Calculated properties

compound	space group	case	method	surface energy [J/m2]
(301) Fe8Mn surface	I4/mmm, no. 139	-	r2SCAN	2.36
(010) NaSi2N3 surface	Cmc2_1, no. 36	-	r2SCAN	1.86
Nb2Rh5	Cmmm	(171) surface	r2SCAN	2.45
(100) Zn4CdSe5 surface	I-4m2, no. 119	-	r2SCAN	0.40
MnFeGa2	P4/mmm	(111) surface	r2SCAN	1.27
(001) TiHf3Ba4O12 surface	P4/mmm, no. 123	-	r2SCAN	1.13
(01-12) V2MnAg2BaO8 surface	P-3, no. 147	-	r2SCAN+U	0.63
(01-15) BiHgNa3 surface	R3m, no. 160	-	r2SCAN+rVV10	0.37
ErNi4As2	P42/mnm	(210) surface, no spin	r2SCAN	1.58
(22-1) SnZnCu2Te2Se2 surface	C2, no. 5	-	r2SCAN+rVV10	0.49
(0001) SnCu2BaSe4 surface	P3_121, no. 152	-	r2SCAN	0.45
(111) RbB6 surface	Pm-3m, no. 221	-	r2SCAN	1.30